Computed values

Calculations on PdCu (P-6m2) with r²SCAN yield a (ρλ)_ab of 7.266 10⁻¹⁶ Ω m² and a ρλ product along [001] of 11.75 10⁻¹⁶ Ω m².
With PBEsol, we obtain for YPtP (P-6m2) a (ρλ)_ab of 18.29 10⁻¹⁶ Ω m² and a ρλ product along [001] of 14.47 10⁻¹⁶ Ω m².